Within LDA, Ta3Pb3SeS5 (P31m) is found to have a mixing energy relative to TaPbSe2 and TaPbS2 in the P-6m2 structure of 1.261 meV atom⁻¹.